DFT results

3R-AgGaO2, under uniaxial strain of +2% in the [11-20] direction by mTASK => theoretical band gap 1.5 eV; vs observed: unstrained AgGaO2 (α, delafossite, R-3m): band gap 2.38 eV